crystal & space group & system & theory & remark & result \\
\hline
PdNiSn8 & #21 & - & DFT-PBEsol & - & average DOS within approximately ±0.2 eV of the Fermi level 0.342 states/eV per atom \\
IrNiSi & #216 & - & LDA (VWN) & - & average DOS within approximately ±0.2 eV of the Fermi level 0.815 states/eV per atom; ⟨vF⟩ 3.609 10⁵ m/s \\
Ti2CoCu & #99 & - & AM05 & - & average DOS within approximately ±0.2 eV of the Fermi level 1.097 states/eV per atom; ⟨vF⟩ 1.924 10⁵ m/s; spin polarisation in the vicinity of the Fermi level -16.36 %; largest local spin magnetic moment μ_spin 0.408 Bohr magnetons \\
Mn3Ir & #194 & +0.8% (10-10) biaxial strain & DFT-PBE & - & average DOS within approximately ±0.2 eV of the Fermi level 1.122 states/eV per atom; strain energy 2.656 meV atom⁻¹; direction-averaged in-plane stress σip (positive for tension) 4.425 GPa \\
Ti2Fe4SnC & #123 & - & DFT-PBEsol & doubtful & average DOS within approximately ±0.2 eV of the Fermi level 0.360 states/eV per atom \\
MoRe & P3m1 & - & TPSS & - & average DOS within approximately ±0.2 eV of the Fermi level 1.114 states/eV per atom; ⟨vF⟩ 3.739 10⁵ m/s \\
Cd3Cu5 & Pmm2 & - & PBE+D3(BJ) & - & average DOS within approximately ±0.2 eV of the Fermi level 0.324 states/eV per atom \\
ordered Zr0.5Ti0.5N & #166 & - & WC & - & average DOS within approximately ±0.2 eV of the Fermi level 0.402 states/eV per atom \\
MoPt & P-6m2 & -3% biaxial strain in the (0001) plane, other dimensions held & DFT-PBEsol & - & average DOS within approximately ±0.2 eV of the Fermi level 0.719 states/eV per atom; ⟨vF⟩ 6.058 10⁵ m/s; strain energy 63.93 meV atom⁻¹; direction-averaged in-plane stress σip (positive for tension) -24.28 GPa \\
Cu & Fm-3m & - & WC & - & average DOS within approximately ±0.2 eV of the Fermi level 0.298 states/eV per atom; ⟨vF⟩ 10.88 10⁵ m/s \\
TaNb3CN3 & #25 & +1% strain along the [001] axis, no transverse cell relaxation & rVV10 & - & average DOS within approximately ±0.2 eV of the Fermi level 0.380 states/eV per atom \\
α-titanium & #194 & at p = 8 GPa & DFT-PBE & - & average DOS within approximately ±0.2 eV of the Fermi level 1.028 states/eV per atom; ⟨vF⟩ 2.828 10⁵ m/s \\
HfNbSiGe & #25 & keeping the TiNbSiGe lattice & DFT-PBEsol & - & average DOS within approximately ±0.2 eV of the Fermi level 0.450 states/eV per atom \\
PdCuNiSn & F-43m & - & LDA (VWN) & - & average DOS within approximately ±0.2 eV of the Fermi level 0.490 states/eV per atom; ⟨vF⟩ 7.159 10⁵ m/s \\
CuTaS3 & #38 & keeping the NaTaS3 lattice & DFT-PBEsol & - & average DOS within approximately ±0.2 eV of the Fermi level 0.259 states/eV per atom \\
IrCu2Al3 & #42 & at p = 3 GPa & DFT-PBEsol & - & average DOS within approximately ±0.2 eV of the Fermi level 0.319 states/eV per atom \\